Calculated properties

Crystal  System  Method  Remark  Result
reaction SiBr* + H* → HBr* + Si* on Si-terminated C49-TiSi2(021) (axes a < c < b)  -  optB88-vdW//rev-vdW-DF2  the same calculation in rev-vdW-DF2 missed its lab check  Ea relative to separately adsorbed reactants 1.52 eV
MoSe₂ monolayer on a polar CuBiP₂Se₆ monolayer  (2×2)/(1×1) heterostructure, polar layer lattice-matched by strain, upon switching its polarization from away from to toward MoSe₂  rev-vdW-DF2  not checked against measurements  energy difference per unit area (final minus initial) -1.03 meV Å⁻²; change in the vacuum-to-vacuum electrostatic potential difference, Δ(φ_above − φ_below) 0.644 V; change in the atom-averaged electrostatic potential difference V(MoSe₂) − V(polar layer) 0.343 V
the gas-phase reaction SiH2(NHtBu)2 → SiH2(NH2)(NHtBu) + Me2C=CH2  -  transition-state theory on ωB97M(2)//PBE0-D3(BJ)  not checked against measurements  log10 of the high-pressure-limit unimolecular rate constant k∞ in s⁻¹ at 200 °C -20.7; log10 of the high-pressure-limit unimolecular rate constant k∞ in s⁻¹ at 300 °C -14.8; log10 of the high-pressure-limit unimolecular rate constant k∞ in s⁻¹ at 400 °C -10.6
reaction WF₆(g) + 3/2 SiH₂I₂(g) → W(s) + 3/2 SiF₄(g) + 3 HI(g)  -  RPBE//rev-vdW-DF2  this method missed its lab check, putting depositions too far uphill  electronic contribution to the reaction energy -2.63 eV; reaction Gibbs energy at 200 °C with all gaseous species at partial pressures of 1 bar -3.85 eV; reaction Gibbs energy at 300 °C with all gaseous species at partial pressures of 1 bar -4.08 eV; reaction Gibbs energy at 400 °C with all gaseous species at partial pressures of 1 bar -4.31 eV